Simulation summary

Crystal	System	Theory	Remark	Result
vacuum-separated HfO2 (111) slab containing 5 cation planes and constructed from the nonpolar orthorhombic structure (space group Pbcn)	hkl in the 4.9 × 5.7 × 5.2 Å cell setting, NH-for-O substitution at 2 per 48 Å² on each face	one-shot HSE06 on r2SCAN+rVV10 orbitals and geometries	this method missed its lab check; it may have no barrier to the lower form; sensitive to the arrangement of H; only metastable; the k-mesh can miss a band edge	IP (bulk VBM, higher-vacuum-level side) 7.83 eV; ionization energy from the bulk VBM at the surface with the lower vacuum level 7.49 eV
freestanding Hf0.5Zr0.5O2 membrane with (100) faces and 6 cation layers, derived from the polar oIII polymorph (Pca2_1)	-1.5% in-plane biaxial strain, no adsorbates, polar axis along [001], Hf and Zr on alternating planes	r2SCAN+rVV10	not checked against measurements; the k-mesh can miss a band edge	ionization potential E_vac − E_VBM at the positively polarized surface 7.54 eV; IE of the P⁻ face 7.73 eV; electron affinity (positive polarization face) 3.56 eV; electron affinity (negative polarization face) 3.75 eV; calculated band gap (counting any surface states) 4.0 eV
freestanding ZrO2 membrane with (101) faces and 6 cation layers, derived from the polar oIII polymorph (Pca2_1)	polarization along c, 1 OH⁻ adsorbed on the positive surface and 1 H⁺ on the negative surface per 37 Å² cell	one-shot HSE06 on r2SCAN+rVV10 orbitals and geometries	this method missed its lab check; sensitive to the arrangement of H; the k-mesh can miss a band edge	bulk-referenced ionization potential of the positively polarized surface 7.01 eV; ionization energy from the bulk VBM at the negative polar surface 7.02 eV